At the AM05 level, a sheet of Ni2SeTe shows a density of states within about 0.2 eV of the Fermi level of 0.919 states/eV per atom.

According to LDA+SOC, tantalum metal (space group Im$\bar{3}$m) has a density of states within about 0.2 eV of the Fermi level of 1.432 states/eV per atom and a mean Fermi velocity of 5.691 10⁵ m/s.

According to DFT-LDA, Cr$_{6}$AlSi (space group Pm$\bar{3}$) has a density of states within about 0.2 eV of the Fermi level of 0.729 states/eV per atom.

According to revPBE, Sn$_{2}$GeC (space group P$\bar{4}$m2) (+1% biaxial strain in the (001) plane) (remark: doubtful) has a density of states within about 0.2 eV of the Fermi level of 0.113 states/eV per atom.

At the GGA-PBEsol level, Zr$_{2}$Al (space group I4/mcm) (-1% biaxial strain in the (001) plane) shows a density of states within about 0.2 eV of the Fermi level of 1.054 states/eV per atom, an energy relative to the unstrained cell of 1.471 meV/atom and a mean in-plane stress, positive in tension of -1.331 GPa.

At the GGA-PBEsol level, ScCrH$_{2}$ (space group Pmmm) shows a density of states within about 0.2 eV of the Fermi level of 0.427 states/eV per atom, a mean Fermi velocity of 3.239 10⁵ m/s and a spin polarisation near the Fermi level of -13.15 %.

At the GGA-PBEsol level, BaPbNb$_{2}$O$_{6}$ (space group Fm$\bar{3}$m) shows a density of states within about 0.2 eV of the Fermi level of 0.317 states/eV per atom, a shear modulus (Hill average) of 66.30 GPa, a Young's modulus (Hill average) of 178.3 GPa, an elastic constant C11 of 350.2 GPa, an elastic constant C12 of 112.2 GPa and an elastic constant C44 of 43.86 GPa.

According to PW91, TaSi$_{3}$Ge$_{4}$ (space group P$\bar{4}$m2) has a density of states within about 0.2 eV of the Fermi level of 0.534 states/eV per atom.